{"compound": "triclinic C4H12CaO10", "space_group": "P-1, #2", "system": "(001) facet, terminated by half a plane of O, with 2 H beneath", "method": "r²SCAN+rVV10", "surface energy [J/m2]": 0.43}
{"compound": "Al4GeO8", "space_group": "C2/m", "system": "N on O's site, site 4i at 0.44 0 0.08", "method": "r²SCAN with HSE06 band edges", "remark": "further charges may be stable", "emission width at 300 K (electron capture at charge 0) [eV]": 0.80}